Calculated properties

Calculations on BiZnMgSbN4 [Pc, No. 7] with GGA-PBEsol yield an energy of mixing from Mg2BiSbN4 and Zn2BiSbN4 in the Pmn21 structure of 2.559 meV/atom.